a Ta2NbN3(0 1 0) slab (Ima2) (4.5-Å-thick slab) was studied in MACE-MPA-0 (machine-learned potential), where its E_surf equals 2.3 J m-2.
Within DFT (PBE), an InGaP2(11-20) slab (P3m1) (4.0-Å-thick slab) is found to have a mean nearest-neighbour distance of 2.365 Å, a film thickness measured between the outermost atomic centers of 2.636 Å and a shortest interatomic distance of 2.315 Å.
Within hybrid DFT (HSE06), a HgZnSSe(11-20) slab (P3m1) (4.0-Å-thick slab) is found to have an E_vac − E_VBM of 6.5 eV.
Within SevenNet-l3i5 (machine-learned potential), a neutral O vacancy (V_O) (site 4 of 6) in Hf3NbO8 (Pmm2) (24-atom supercell, elemental reference states) is found to have a formation enthalpy of 4.5 eV.
Within rVV10, TiMoSe2Te2 (P3m1) is found to have an average DOS within approximately ±0.4 eV of the Fermi level of 0.441 states/eV per atom.
Within PBE+D3(BJ), WPI (P63mc) is found to have a unit cell dimension a of 3.335 Å, a lattice parameter c of 12.43 Å, a theoretical density of 9.479 g/cc, a mean nearest-neighbour distance of 2.554 Å and a mean interlayer distance of 6.215 Å.
A neutral Mg vacancy (V_Mg) (site 2 of 2) in Mg2GaAl3O8 (P1) (28-atom supercell, elemental reference states) was studied in MACE-MPA-0+D3(BJ) (machine-learned potential), where its formation enthalpy equals 7.9 eV.
A neutral Sb vacancy (V_Sb) in AlSb (Cmc21) (+1.2% biaxial strain in the (11-20) plane, 32-atom supercell) was studied in DFT (PBE), where its average nearest-neighbor outward relaxation at the defect site equals -0.119 Å and its largest displacement magnitude among host-lattice atoms equals 0.760 Å.
Y2CoAgBi2 (R3m) was studied in DFT (PBE) (remark: doubtful: the gap is so narrow that the bands may be inverted), where its effective mass of electrons equals 0.05 mₑ.
Within DFT (LDA), the (001) surface of β-Ga2O3 (C2/m) (11.2 Å film) is found to have an E_vac − E_VBM of 7.1 eV.
Ga3Al3As5P (Cm) was studied in PBE+D3(BJ), where its calculated electronic band gap equals 1.3 eV.
Within DFT (r2SCAN), an AuCuSnBi(11-20) slab (P3m1) (4.4-Å-thick slab) is found to have an electron work function of 4.4 eV.
A neutral O vacancy (V_O) in Ca3GeO (Imma) (30-atom supercell, elemental reference states) was studied in DFT (LDA) (remark: doubtful: it includes the strain energy of another functional's geometry), where its formation enthalpy equals 7.2 eV.
Within DFT (PBEsol), substitutional S on the N site (S_N) (site 1 of 3) in Hf3CN2 (P2/m) (on 1 of 8 sublattice sites) is found to have a ΔE_sub of 2.6 eV.
a WNbO4(0 1 0) slab (Cmmm) (7.0-Å-thick slab) was studied in DFT (PBEsol), where its average DOS within approximately ±0.2 eV of the Fermi level equals 0.459 states/eV per atom.
Within DFT (PBEsol), a ZnPbNP(11-20) slab (P3m1) (7.5-Å-thick slab) is found to have a mean nearest-neighbour distance of 2.105 Å, a film thickness measured between the outermost atomic centers of 6.721 Å and a shortest interatomic distance of 1.930 Å.
CsCdF3 (R-3m) (+3% biaxial strain in the (111) plane, indexed on the ordered cell) was studied in HSE06@PBE, where its calculated widest band gap in the vicinity of the Fermi level equals 5.162 eV and its calculated energy separation between the highest filled and lowest empty states equals 5.162 eV.
MnSe (Fm-3m) was studied in DFT (LDA), where its average v_F equals 5.418 10⁵ m/s, its spin polarization around the Fermi energy equals -35.07 % and its maximum local spin moment equals 3.526 Bohr magnetons.
Sn2PbS3 (P-3m1) was studied in DFT (PBE), where its average volume per atom equals 26 Å^3/atom.
Within DFT (r2SCAN), a two-dimensional crystal of BiSbTe3 (R3m) (2-layer-thick film) is found to have a calculated electronic band gap of 0.6 eV.
Within WC, a B4 MgS(10-10) slab (7.0-Å-thick slab) is found to have an E_vac − E_VBM of 6.5 eV.
Within DFT (PBEsol), MnFe2Ni3 (P2/m) is found to have a shortest interatomic distance of 2.424 Å.
a Zr6CN5(0 1 0) slab (Cmmm) (13.7-Å-thick slab) was studied in DFT (PBE), where its average DOS within approximately ±0.2 eV of the Fermi level equals 0.281 states/eV per atom.
Ga3PAs2 (P3m1) was studied in AM05, where its calculated minimum direct band gap equals 0.846 eV.